First-principles data

alpha-quartz silica, H(i)-Zr(Si), charge state +1 by r2SCAN (remark: such values missed their lab check; the frozen core may make Si's shifts 10 to 20% too large) => initial-state ΔBE(Si 2p) vs. defect-free crystal (single atom at r = 2.6 Å from defect center) 1.42 eV, initial-state ΔBE(Si 2p) vs. defect-free crystal (single atom at r = 3.6 Å from defect center) 0.59 eV, initial-state Si 2p BE shift vs. pristine bulk (one atom at 3.9 Å from the defect center, lower-valued of 2 distinct environments there) 0.84 eV, initial-state ΔEB(Si 2p) w.r.t. perfect crystal (one atom at r = 3.9 Å from defect center, higher-valued of 2 site types at this r) 0.91 eV, initial-state ΔBE(Si 2p) vs. defect-free crystal (single atom at r = 4.1 Å from defect center) 0.58 eV, initial-state ΔBE(Si 2p) vs. defect-free crystal (single atom at r = 4.3 Å from defect center) 0.92 eV
4H-silicon carbide, N(C)-B(C), 4H phase, 0 charge state, occupying two C sites, one coordinated by 4 Si at 1.89 Å and the other by 4 Si at 1.88–1.90 Å by r2SCAN (remark: such values missed their lab check; the frozen core may make Si's shifts 10 to 20% too large) => initial-state ΔBE(Si 2p) vs. defect-free crystal (single atom at r = 1.1 Å from defect center) -0.09 eV, initial-state ΔBE(Si 2p) vs. defect-free crystal (single atom at r = 2.1 Å from defect center) 0.69 eV, Si 2p binding-energy shift from the defect-free crystal in the initial-state approximation (average of 2 atoms 2.5 Å from the defect center) -0.72 eV, Si 2p binding-energy shift from the defect-free crystal in the initial-state approximation (average of 2 atoms 3.0 Å from the defect center) 0.69 eV, initial-state ΔBE(Si 2p) vs. defect-free crystal (single atom at r = 3.3 Å from defect center) -0.66 eV
silicon-I, C(i)-N(Si), charge state -1 by r2SCAN (remark: such values missed their lab check; one k-point can split like atoms by about 0.3 eV; the frozen core may make Si's shifts 10 to 20% too large) => initial-state ΔBE(Si 2p) vs. defect-free crystal (single atom at r = 1.0 Å from defect center) 0.02 eV, initial-state ΔBE(Si 2p) vs. defect-free crystal (single atom at r = 2.5 Å from defect center) 0.40 eV, initial-state ΔBE(Si 2p) vs. defect-free crystal (single atom at r = 2.7 Å from defect center) 0.28 eV, initial-state ΔBE(Si 2p) vs. defect-free crystal (single atom at r = 2.8 Å from defect center) 0.27 eV, initial-state ΔBE(Si 2p) vs. defect-free crystal (single atom at r = 2.9 Å from defect center) 0.25 eV, initial-state ΔBE(Si 2p) vs. defect-free crystal (single atom at r = 3.0 Å from defect center) 0.19 eV